| Formula | Method | Remark | Segregation energy from its most stable site in bulk Mo (negative if bound) [eV] |
|---|---|---|---|
| S diffusion along a Σ9 symmetric tilt grain boundary in bcc Mo with (114) boundary plane and [1-10] tilt axis | RPBE | the same calculation in r2SCAN missed its lab check | -2.55 |